First-principles data

MgCd3Te4 [Pmm2, No. 25] was studied in DFT-HSE06, where its theoretical min. direct gap equals 1.918 eV.
PtSiS [Pca2_1, No. 29] (at 15 GPa) was studied in DFT-r2SCAN, where its cell volume per atom equals 15 Å³ per atom.
Within DFT-PBEsol, K4InI4Br [Cm] is found to have a cell volume per atom of 41 Å³ per atom.
Within EAM (force field), TiAgAl5 [P4/mmm, No. 123] is found to have a C44 of 33.55 GPa, a ν_H of 0.362, an aggregate compressional wave velocity V_P of 5.675 km/s, a polycrystalline transverse sound velocity of 2.636 km/s and a θ_D from elastic constants of 334.3 K.